We ran DFT (PBE) on Au₃AgSn₄ (R3, #146) (+0.5% biaxial strain in the (0001) plane) and found that its lattice parameter along the a axis is 8.798 angstrom, its unit-cell edge length c is 8.216 angstrom, its mass per unit volume is 10.61 g/cc, its average nearest-neighbor distance is 2.898 angstrom, its shortest bond length from Ag to its first coordination sphere is 2.988 angstrom and its first-shell Ag bond distance (max.) is 3.147 angstrom.

When NbMo (R3̄m, #166) is calculated with DFT (PBEsol) (remark: without LO-TO splitting), the highest Γ-point phonon frequency is 234 1/cm.

We ran PET-MAD-S 1.6 (machine-learned potential) on Cu3In (P-3m1) and found that its ΔEf is 0.22 eV atom⁻¹.

When LaSi₂NbO₈ (I4̄m2, #119) is calculated with MACE-MPA-0 (machine-learned potential), the wavenumber of the lowest-lying optical phonon at the Brillouin zone centre (negative if imaginary) is 103.2 1/cm.

We ran MACE-MPA-0 (machine-learned potential) on KInP₂S₇ (C2, #5) (+3% biaxial strain in the (010) plane) and found that its total energy per atom referenced to zero strain is 5.291 meV atom⁻¹ and its average in-plane stress (tensile positive) is 1.015 GPa.

When Cd3SeTe2 (C222) is calculated with DFT (PBE), the ΔEf is -0.40 eV atom⁻¹.

We ran DFT (PBE) on Zn₄SiIBr₃ (P4̄3m, #215) and found that its volume per atom is 30.1 Å3/atom.

When WVS4 (P-6m2) is calculated with PBE+D3(BJ), the lattice parameter along the a axis is 3.147 angstrom, the unit-cell edge length c is 11.86 angstrom, the mass per unit volume is 5.926 g/cc, the average nearest-neighbor distance is 2.374 angstrom, the shortest bond length from S to its first coordination sphere is 2.343 angstrom and the first-shell S bond distance (max.) is 2.405 angstrom.

When an atomically thin sheet of ScBiSb₂Se₆ is calculated with r2SCAN meta-GGA (remark: doubtful), the ionization potential is 6.10 eV.

We ran rVV10 on AlBN2 (P-6m2) (remark: doubtful) and found that its unit-cell edge length c is 7.034 angstrom.

When B₂NP (P6̄m2, #187) is calculated with MACE-MPA-0 (machine-learned potential) (remark: doubtful: it includes the strain energy of another functional's geometry), the ΔEf is 0.07 eV atom⁻¹.

We ran DFT (PBE) on MnFe₃ (P4/mmm, #123) and found that its electronic DOS in a window of about ±0.2 eV centered on the Fermi energy is 0.979 states/eV per atom, its ⟨vF⟩ is 2.607 10⁵ m/s, its spin polarization ratio near the Fermi energy is 42.64 % and its largest local magnetic moment (spin contribution) is 2.389 μB.